First-principles data

| formula | system | functional | remark | result |
|---|---|---|---|---|
| bare NiSi(010), in the setting Pnma, whose b is the shortest axis | surface Si atom (bonded to 4 Ni and Si, and to F of the adsorbate; 0.1 Å above the adsorbate-free surface's top heavy atom; one of 3 alike) beside reacted SF6 (split into F3S (on Ni) and 3 × F (on Si)), coverage 0.89 per nm² | PBEsol ΔSCF on r²SCAN+rVV10 geometries | its lab check passed, but had no case like this; the thin slab distorts; the surface is metastable, as it has a lower form; other products may be lower | core-level Si 2p3/2 binding energy (from the Fermi level, calibrated to one measured line) 100.19 eV; core-level Si 2p3/2 binding-energy shift (relative to the substrate's own line) 0.43 eV |
| (100)-oriented Si0.5Ge0.5 in the 2×1 dimer reconstruction with one chemisorbed H at every dimer atom | surface Si atom (bonded to Si and 2 Ge, and to Si of the adsorbate; 0.1 Å below the adsorbate-free surface's top heavy atom) beside the adsorbed product of the step Si-H* + SiH2Cl2 → Si-SiH2Cl* + HCl, surface coverage 0.82 nm⁻² | PBEsol ΔSCF on r²SCAN+rVV10 geometries | its lab check passed, but had no case like this; one random arrangement of the alloy; the product may have lower forms | core-level Si 2p3/2 binding energy (from the vacuum level of the adsorbate-free surface, calibrated to one measured line) 104.11 eV; core-level Si 2p3/2 binding-energy shift (relative to the substrate's own line) 0.03 eV |
| bare CoSi2(111), ending in a Si-Co-Si trilayer | surface Si atom (bonded to 3 Co and 2 Si, and to Cl and Zr of the adsorbate; level with the adsorbate-free surface's top heavy atom; one of 2 alike) beside intact adsorbed ZrCl4, coverage 0.91 per nm² | PBEsol ΔSCF on r²SCAN+rVV10 geometries | its lab check passed, but had no case like this; at best metastable, as a reacted form is lower | core-level Si 2p3/2 binding energy (from the Fermi level, calibrated to one measured line) 99.62 eV; core-level Si 2p3/2 binding-energy shift (relative to the substrate's own line) 0.04 eV |
| bare Si(100) in the p(2×2) buckled-dimer reconstruction | surface Si atom (bonded to 3 Si, and to O of the adsorbate; 0.4 Å below the adsorbate-free surface's top heavy atom) beside intact adsorbed Mo(CO)6, surface coverage 0.85 nm⁻² | HSE06 ΔSCF on r²SCAN+rVV10 geometries | its lab check passed, but had no case like this; at best metastable, as a reacted form is lower | core-level Si 2p3/2 binding energy (from the vacuum level of the adsorbate-free surface, calibrated to one measured line) 105.41 eV; core-level Si 2p3/2 binding-energy shift (relative to the substrate's own line) 1.12 eV |
| bare Cu(111) | Si atom (bonded to 3 H, and to 3 Cu of the surface) of intact adsorbed Si2H6, coverage 1.14 per nm² | r²SCAN ΔSCF on r²SCAN+rVV10 geometries | its lab check passed, but had no case like this; partly dissociated, with a bond stretched by over 18%; at best metastable, as a reacted form is lower | core-level Si 2p3/2 binding energy (from the Fermi level, calibrated to one measured line) 100.02 eV |
| SiO2 (amorphous, dried, strained and exposed Si, free OH: 1.4/nm²) | Si atom (bonded to 3 C and N) of intact adsorbed SiMe3(NEt2), surface coverage 0.69 nm⁻² | PBEsol ΔSCF on r²SCAN+rVV10 geometries | its lab check passed, but had no case like this; one small patch, and a learned potential made the glass; the surface is metastable, as it has a lower form | core-level Si 2p3/2 binding energy (from the vacuum level of the adsorbate-free surface, calibrated to one measured line) 107.15 eV; core-level Si 2p3/2 binding-energy shift (relative to the substrate's own line) -1.42 eV |
| bare, unpassivated (001) surface of the C54 polymorph of TiSi2 | surface Si atom (bonded to 2 Si and 2 Ti, and to N of the adsorbate; 0.2 Å above the adsorbate-free surface's top heavy atom) beside intact adsorbed N2, surface coverage 0.64 nm⁻² | r²SCAN ΔSCF on r²SCAN+rVV10 geometries | its lab check passed, but had no case like this; the thin slab distorts; the surface is metastable, as it has a lower form; a bond of the surface opens | core-level Si 2p3/2 binding energy (from the Fermi level, calibrated to one measured line) 99.55 eV; core-level Si 2p3/2 binding-energy shift (relative to the substrate's own line) 0.58 eV; initial-state part of the Si 2p3/2 shift (relative to the substrate's own line) 0.52 eV; final-state (screening) part of the Si 2p3/2 shift (relative to the substrate's own line) 0.06 eV |
| clean (111) surface of iridium | Si atom (in CH3Cl2Si; bonded to C and 2 Cl, and to Ir of the surface) of reacted SiMeCl3 (split into CH3Cl2Si (on Ir) and Cl (on Ir)), surface coverage 0.98 nm⁻² | RPBE ΔSCF on r²SCAN+rVV10 geometries | its lab check passed, but had no case like this; other products may be lower | core-level Si 2p3/2 binding energy (from the Fermi level, calibrated to one measured line) 100.69 eV |
| bare, unpassivated (10-10) AlN | Si atom (in F3Si; bonded to 3 F, and to N of the surface) of reacted SiF4 (split into F3Si (on Al and N) and F (on Al)), surface coverage 1.08 nm⁻² | r²SCAN ΔSCF on r²SCAN+rVV10 geometries | its lab check passed, but had no case like this; other products may be lower | core-level Si 2p3/2 binding energy (from the vacuum level of the adsorbate-free surface, calibrated to one measured line) 109.07 eV |
| β-Si3N4(0001) with 6.0 Si-H and 6.0 NH per nm² | surface Si atom (bonded to H and 3 N; 0.1 Å below the surface's top heavy atom; one of 9 alike) | PBEsol ΔSCF on r²SCAN+rVV10 geometries | its lab check passed, but had no case like this | core-level Si 2p3/2 binding energy (from the vacuum level, calibrated to one measured line) 105.45 eV; core-level Si 2p3/2 binding-energy shift (relative to the substrate's own line) -0.05 eV |
| bare 4H-SiC(11-20) | - | r²SCAN ΔSCF on r²SCAN+rVV10 geometries | - | core-level Si 2p3/2 binding energy (interior line, about 5 Å deep, from the vacuum level, calibrated to one measured line) 105.53 eV; core-level C 1s binding energy (interior line, about 5 Å deep, from the vacuum level, calibrated to one measured line) 287.81 eV |
| hydroxylated monoclinic HfO2(-111), with 2.3 terminal OH and 2.3 bridging OH per nm² | Si atom (bonded to 3 H, and to O of the surface) of intact adsorbed SiH4, coverage 0.76 per nm² | r²SCAN ΔSCF on r²SCAN+rVV10 geometries | its lab check passed, but had no case like this | core-level Si 2p3/2 binding energy (from the vacuum level of the adsorbate-free surface, calibrated to one measured line) 105.97 eV |
| gaseous silicon tetrafluoride (SiF4) | Si atom (bonded to 4 F), isolated molecular species | HSE06 ΔSCF on r²SCAN+rVV10 geometries | - | core-level Si 2p3/2 binding energy (from the vacuum level, calibrated to one measured line) 111.97 eV; core-level Si 2p3/2 binding-energy shift (relative to Si bonded to 4 H in gaseous SiH4) 4.87 eV |
| clean cubic TaN(100) in a distorted geometry | Si atom (bonded to N of the surface) of reacted SiH4 (split into SiH2 (on N and Ta) and 2 × H (on Ta)), surface coverage 0.65 nm⁻² | PBEsol ΔSCF on r²SCAN+rVV10 geometries | its lab check passed, but had no case like this; the thin slab distorts; the surface is metastable, as it has a lower form; the slab is probably too thin, so it may be 0.4 eV off; other products may be lower | core-level Si 2p3/2 binding energy (from the Fermi level, calibrated to one measured line) 100.84 eV |
| bare Ru(0001) | Si atom (bonded to 4 O) of intact adsorbed Si(OEt)4, coverage 0.99 per nm² | RPBE ΔSCF on r²SCAN+rVV10 geometries | its lab check passed, but had no case like this; the hole is probably overscreened in this small cell | core-level Si 2p3/2 binding energy (from the Fermi level, calibrated to one measured line) 103.32 eV |